Q: What does r²SCANh give for BeMgH<sub>4</sub> [Cmcm]?
A: The weight fraction released as H<sub>2</sub> in the first step is 5.40 %.

Q: What does r²SCANh give for α-AlLiH<sub>4</sub>?
A: The weight fraction released as H<sub>2</sub> in the first step is 5.31 %.